DFT results

- cadmium beryllium telluride Cd$_4$BeTe$_5$ (I$\bar{4}$, tetragonal): r2SCAN+rVV10 G-modulus 17 GPa, Young's modulus 46 GPa
- (100)-oriented Mg$_2$ZnSe$_2$S surface (Cmc2$_1$, orthorhombic): r2SCAN γ$_{surf}$ 0.5 J m⁻²
- Zr-Pd-Sn compound ZrPdSn (F$\bar{4}$3m, cubic): HSE06 total magnetic moment per atom 0.0 Bohr magnetons per atom
- La$_3$Ni$_2$B$_2$N$_3$ (I4/mmm, tetragonal): r2SCAN total magnetic moment per atom 0.0 Bohr magnetons per atom
- tantalum iron boride Ta$_2$FeB$_2$ (P4/mbm, tetragonal): r2SCAN calculated density 12.97 g/cm³, decomposition energy (negative if stable) -12 meV atom⁻¹, cohesive energy 7.28 eV/atom, total density of states (TDOS) at E$_F$ 0.32 per eV per atom
- Cr-Co-Ir compound CrCoIr$_2$ (Pmmn, orthorhombic): r2SCAN G-modulus 130 GPa, Young's modulus 330 GPa
- potassium tin selenide K$_2$Sn$_2$Se$_5$ (C2/c, monoclinic): derived from G0W0@HSE06 G0W0 correction to the HSE06 band gap 0.49 eV
- BeGeP$_2$ (I$\bar{4}$2d, tetragonal): G0W0 with spin-orbit coupling calculated band gap E$_g$ 1.8 eV
- strontium calcium silicide Sr$_5$Ca$_3$Si$_4$ (Pm, monoclinic): r2SCAN+rVV10 calculated density 3.03 g/cm³, decomposition energy (negative if stable) 4 meV atom⁻¹, cohesive energy 3.51 eV/atom
- CaFe4Al8 (I4/mmm): r2SCAN bulk modulus B 101 GPa
- manganese aluminum boride MnAlB$_4$ (P6/mmm, hexagonal): r2SCAN total magnetic moment per atom 0.0 Bohr magnetons per atom
- rubidium scandium fluoride RbSc$_2$F$_7$ (Cmmm, orthorhombic): HSE06 HSE06 bulk modulus 80 GPa, modulus of rigidity from HSE06 41 GPa, modulus of elasticity (HSE06) 105 GPa
- MgSiAsP (I2$_1$2$_1$2$_1$, orthorhombic): r2SCAN+rVV10 formation energy from the elements -0.5 eV/atom
- calcium platinum boride CaPt$_2$B (P6$_2$22, hexagonal), (11$\bar{2}$0) facet: r2SCAN γ$_{surf}$ 1.4 J m⁻²
- (001)-oriented Fe$_5$GeB$_2$ surface (I4/mcm, tetragonal): r2SCAN work function Φ 4.8 eV
- RbTbO2 (R-3m): HSE06 (remark: 4f levels left out) calculated band gap E$_g$ 5.0 eV
- Mn5Co (Cmmm): r2SCAN bulk modulus B 94 GPa
- η-carbide Nb$_3$Cr$_3$C: PBEsol+DMFT at 600 K with a fixed double counting, paramagnetic DMFT spectral gap in the paramagnetic state 0.0 eV, correlation-induced mass enhancement calculated with DMFT 1.20, linear specific-heat coefficient γ (DMFT, per f.u.) 4.6 mJ/(mol K²), largest DMFT instantaneous on-site magnetic moment (z component) 2.06 μ_B, largest persistent on-site moment along one axis in the paramagnetic DMFT solution 0.20 μ_B
- strontium cadmium arsenide SrCd$_2$As$_2$ (P$\bar{3}$m1, trigonal): DD-RSH-CAM with spin-orbit coupling calculated excess of the smallest direct bandgap over the fundamental bandgap at the DD-RSH-CAM level 0.00 eV
- chromium titanium telluride CrTiTe$_4$ (C2/m, monoclinic): r2SCAN formation energy from the elements -0.6 eV/atom
- Mn7Fe (Im-3m): r2SCAN volume 14 A^3/atom
- calcium lutetium telluride CaLu$_2$Te$_4$ (P2/m, monoclinic): G0W0 with spin-orbit coupling calculated band gap E$_g$ 1.5 eV
- zirconium cobalt silicide Zr$_2$CoSi$_2$ (C2/m, monoclinic): PBEsol+DMFT at 600 K with a fixed double counting, paramagnetic DMFT spectral gap in the paramagnetic state 0.0 eV, correlation-induced mass enhancement calculated with DMFT 1.22, linear specific-heat coefficient γ (DMFT, per f.u.) 9.8 mJ/(mol K²), largest DMFT instantaneous on-site magnetic moment (z component) 1.40 μ_B, largest persistent on-site moment along one axis in the paramagnetic DMFT solution 0.24 μ_B
- LiMgN (lithium magnesium nitride) (F$\bar{4}$3m, cubic): r2SCAN total magnetic moment per atom 0.0 Bohr magnetons per atom